First-principles data

Compound & Space group & Functional & Volume [Å3/atom] \\
\hline
In2WBr6 & Fm-3m & BEEF-vdW & 33.1 \\
KLiAuAs & R3m & GGA-PBEsol & 25.0 \\